Computed values

We ran r2SCAN+rVV10 on CrAsSe4 (C2/m) (at 600 K) and found that its frequency below which heat is carried (50%) is 54 cm-1 and its frequency below which heat is carried (90%) is 115 cm-1.
We ran r2SCAN on α-boron suboxide (at a temperature of 300 K) and found that its lattice thermal conductivity (a) is 270 W/(m K), its lattice thermal conductivity (b) is 270 W/(m K) and its lattice thermal conductivity (c) is 200 W/(m K).
When Sr₃LaNb₃O₁₂ (R3, No. 146) is calculated with r2SCAN, the electronic permittivity is 4.52, the ionic permittivity is 46.9, the refractive index is 2.13, the birefringence is 0.184, the reflectance below the gap is 0.130 and the electronic polarisability is 32.7 Å³ per formula unit.
When electron transport in half-Heusler HfRhSb is calculated with r2SCAN with spin–orbit coupling (remark: The undoped crystal's own electrons and holes change the coefficient by 10 μV/K or more up to 10¹⁸ per cm³ at 900 K, and the second set's often at heavier doping and lower temperature too. Those values hang on the gap, and on giving electrons and holes the same relaxation time. HSE06 gives these bands a gap of 1.44 eV), the Seebeck coefficient at 600 K (doping 1e+18 per cm³) is -733 μV/K, the Seebeck coefficient at 600 K (doping 1e+19 per cm³) is -535 μV/K, the Seebeck coefficient at 600 K (doping 1e+20 per cm³) is -338 μV/K and the Seebeck coefficient at 600 K (doping 1e+21 per cm³) is -155 μV/K.
When Rb4La3YS8 (R-3m) (at 600 K) is calculated with r2SCAN+rVV10, the frequency below which heat is carried in 100 nm grains (50%) is 48 cm-1 and the frequency below which heat is carried in 100 nm grains (90%) is 105 cm-1.
When La₄YN₅ (I4, No. 79) (at a temperature of 300 K) is calculated with r2SCAN, the lattice thermal conductivity is 3.8 W/(m K), the isotopically pure lattice thermal conductivity is 3.8 W/(m K), the lattice thermal conductivity in 100 nm grains is 3.2 W/(m K), the lattice thermal diffusivity is 1.9 mm²/s, the isochoric heat capacity is 2.05 MJ/(m³ K) and the heat capacity weighted anharmonic linewidth percent of frequency is 4.9.
When Hf₂FePtSb₂ (I4̄2d, No. 122) is calculated with r2SCAN, the rms displacement at 298 K (Hf, c) is 0.061 Å, the rms displacement at 298 K (Hf, perpendicular to c) is 0.062 Å, the rms displacement at 298 K (Fe, c) is 0.062 Å, the rms displacement at 298 K (Fe, perpendicular to c) is 0.062 Å, the rms displacement at 298 K (Pt, c) is 0.063 Å and the rms displacement at 298 K (Pt, perpendicular to c) is 0.062 Å.
We ran HSE06 with spin–orbit coupling on holes in Ti2FeNiSb2 (R3m) and found that its Seebeck coefficient at 900 K (doping 1e+18 per cm³) is 813 μV/K, its Seebeck coefficient at 900 K (doping 1e+19 per cm³) is 630 μV/K, its Seebeck coefficient at 900 K (doping 1e+20 per cm³) is 432 μV/K and its Seebeck coefficient at 900 K (doping 1e+21 per cm³) is 241 μV/K.